Calculations on m-lanthanum orthovanadate (temperature: 600) with Boltzmann equation in the hybrid HSE06 yield an average lattice thermal conductivity at 600 K from the Boltzmann transport equation (HSE06) of 1.34 W/mK, a lowest directional lattice thermal conductivity at 600 K from the Boltzmann transport equation with HSE06 of 1.21 W/mK, a HSE06 Boltzmann-transport lattice thermal conductivity anisotropy (highest/lowest direction) at 600 K of 1.24, a phonon ⟨Γ/ω⟩ at 600 K (HSE06, BTE) of 6.73 % and a proportion of lattice thermal conductivity due to interband phonon tunnelling at 600 K (Boltzmann transport, HSE06) of 45.52 %.
Calculations on LaCrO3 (R-3c) (temperature: 600) with Boltzmann equation in the hybrid HSE06 (remark: without scattering by spins) yield an average lattice thermal conductivity at 600 K from the Boltzmann transport equation (HSE06) of 1.94 W/mK, a lowest directional lattice thermal conductivity at 600 K from the Boltzmann transport equation with HSE06 of 1.80 W/mK and a HSE06 Boltzmann-transport lattice thermal conductivity anisotropy (highest/lowest direction) at 600 K of 1.23.